With PET-OMat-S+D3(BJ) (machine-learned potential), we obtain for substitutional Te on the S site (3-fold site) in trigonal Bi₄As₂S₃ [P3̄m1] (site fraction 1/12) a substitution energy of 0.29 eV.
Calculations on monoclinic W₃Ag₂ [C2/m] with rMS-RPBEl (remark: doubtful: it includes the strain energy of another functional's geometry) yield a formation energy of 0.63 eV/atom.
With GGA-PBEsol, we obtain for neutral Zr on the Ti site in orthorhombic ZrTiAs₂Te₂ [Imm2] (30-atom supercell) a density of states within about 0.4 eV of the Fermi level of 0.203 states/eV per atom.
With GGA-PBEsol, we obtain for bct Sn(1 0 1) surface [I4/mmm] (10.3 Å slab) a surface energy of 0.47 J/m2. In the lab, Sn (I41/amd) shows a mean surface energy of 0.685 J/m² (at the melting point).
With BEEF-vdW, we obtain for a neutral missing La atom in monoclinic LaAu₆ [C2/c] (28-site supercell, μ_Au at the Au-rich limit) (remark: doubtful: it includes the strain energy of another functional's geometry) a formation energy of 0.65 eV.
Calculations on Ti2CrZn [P4/mmm] with TM yield a density of states within about 0.2 eV of the Fermi level of 0.979 states/eV per atom and a mean Fermi velocity of 2.721 10⁵ m/s.
Calculations on the (110) surface of Sc4Rh3Cu [P4/mmm] (11.2 Å film) with r2SCAN+SOC (remark: doubtful: it includes the strain energy of another functional's geometry) yield a surface energy of 1.65 J/m2.
Calculations on neutral vanadium on the Sb site (next to 10 Ti) in monoclinic Ti₁₀VSb₅ [C2] (pure-element reservoirs, 32-atom supercell) with r2SCAN+SOC (remark: doubtful: it includes the strain energy of another functional's geometry) yield a formation energy of 2.35 eV.
With HSE, we obtain for a neutral missing Ge atom (site 6 of 6) in triclinic Ge₆SiC [P1] (pure-element reservoirs, 32-atom supercell) (remark: doubtful: it includes the strain energy of another functional's geometry) a formation energy of 1.64 eV.
With HSE, we obtain for substitutional Zn on the Fe site in orthorhombic FeB [Cmcm] (site fraction 1/12) (remark: doubtful: it relaxed to a cell whose proportions differ from the given one's by over 8%) a density of states within about 0.4 eV of the Fermi level of 0.211 states/eV per atom, a spin polarisation near the Fermi level of -33.44 %, a net spin moment of the cell of 31.39 μB and a largest spin moment on one atom of 3.072 μB.
Calculations on neutral Au on the Ni site in tetragonal NiAu₄Cu₂ [I4/mmm] (pure-element reservoirs, 28-atom supercell) with HSE (remark: doubtful: it includes the strain energy of another functional's geometry) yield a formation energy of 0.03 eV.
Calculations on a neutral F vacancy in AgCu2BiF8 [I422] (24-atom cell, from the pure elements) with SCAN+rVV10 (remark: doubtful: it includes the strain energy of another functional's geometry) yield a formation energy of 4.00 eV.
Calculations on the (101) surface of Mn4FeAl5 [P4/mmm] (11.0 Å film) with GGA-PBEsol yield a computed band gap of 0.00 eV.
Calculations on cubic TiAuZn₂(1 1 0) surface [F4̄3m] (11.0 Å slab) with r2SCAN+SOC yield a computed band gap of 0.00 eV.
With GGA-PBEsol, we obtain for In2Ga3P4As [Imm2] a volume of 22.6 Å³/atom.
With GGA-PBEsol, we obtain for substitutional Ti on the Al site in A15 Mo₃Al [Pm3̄n] (site fraction 1/8) a density of states within about 0.4 eV of the Fermi level of 0.462 states/eV per atom.